DFT results

According to r²SCAN, ScAg7F12 (No. 148) has a log moment slope with log volume of 0.00 and a hydrostatic bulk modulus of 52.8 GPa.

According to r²SCAN, Ga2RuCa (No. 62) has a reflectance (450 nm) of 44 %, a reflectance (550 nm) of 44 %, a reflectance (633 nm) of 45 % and a reflectance (650 nm) of 45 %.

At the r²SCAN+U+rVV10 level, α-CoI2 (No. 164) shows a distance to the next valence band of its spin of 0.00 eV.

According to r²SCAN, Tc3Ta2Zr (No. 123) has an energy of formation of -0.53 eV per atom.

At the r²SCAN level, SnAgCu (No. 71) shows a field gradient Vzz (Cu) of -1.77 ×10²¹ V/m², a field gradient's asymmetry (Cu) of 0.45, a quadrupole coupling size (Cu) of 9.40 MHz, a highest NQR line (Cu) of 4.86 MHz, a field gradient Vzz (Ag) of 1.91 ×10²¹ V/m² and a field gradient's asymmetry (Ag) of 0.27.

At the r²SCAN level, ordered Ge0.5Si0.5O2 (No. 82) shows an energy of formation of -2.37 eV per atom.

At the r²SCAN+rVV10 level, C13H12AgN3S2 (No. 2) shows a mean electron mass of 3.40 electron masses.

According to r²SCAN, Al7Ag2Yb3 (No. 166) has a states at the Fermi level of 0.63 per eV per atom.

At the r²SCAN level, Ga4PdMg (No. 63) shows a field gradient Vzz (Mg) of 1.96 ×10²¹ V/m², a field gradient's asymmetry (Mg) of 0.45, a quadrupole coupling size (Mg) of 9.43 MHz, a highest NQR line (Mg) of 2.73 MHz, a field gradient Vzz (Pd) of -0.57 ×10²¹ V/m² and a field gradient's asymmetry (Pd) of 0.50.

At the r²SCAN level, InZn5Sr2 (No. 63) shows a states at the Fermi level per eV per atom of its element (Sr 4d) of 0.83, a states at the Fermi level per eV per atom of its element (Zn 3d) of 0.007, a states at the Fermi level per eV per atom of its element (In 5s) of 0.027 and a states at the Fermi level per eV per atom of its element (In 5p) of 0.76.

According to r²SCAN, AlCu4 (No. 11) has a unscreened plasma energy of free electrons of 7.69 eV, a least unscreened plasma energy over polarisations of 6.56 eV, a lowest plasmon of 13.84 eV, a plasmonic quality −ε1/ε2 at 633 nm of 2.6, a sunlight absorbed by an opaque piece of 22 % and a daylight through a 10 nm film of 43 %.

At the r²SCAN level, OsFr2F6 (No. 164) shows a net moment of 0.00 μB per atom.

According to r²SCAN, AuPd6Ba2Si (No. 12) has a plasma frequency of 3.26 eV, a rms Fermi velocity of 5.33 ×10⁵ m/s, a resistivity times mean free path of 25.4 ×10⁻¹⁶ Ω m², a lowest plasma frequency of 2.77 eV, a highest plasma frequency of 3.67 eV and a resistivity times mean free path along best axis of 19.8 ×10⁻¹⁶ Ω m².

According to r²SCAN, YbZn13 (Fm-3c) has a states at the Fermi level of 0.17 per eV per atom.

According to r²SCAN, Cu3Pd4As2 (No. 164) has an electrons per atom (filled shells, Pd 4d) of 9.3, a band centre from the Fermi level (filled shells, Pd 4d) of -3.25 eV, an electrons per atom (filled shells, Cu 3d) of 9.8, a band centre from the Fermi level (filled shells, Cu 3d) of -2.67 eV, an electrons per atom (filled shells, As 4s) of 1.7 and a band centre from the Fermi level (filled shells, As 4s) of -11.68 eV.

According to r²SCAN, Ti4Ba2O9F2 (No. 12) has a hole mass (along b) of 2.5 m_e, a hole mass (at 18° from c) of 22 m_e and a hole mass (at 18° from the normal to the bc plane) of 25 m_e.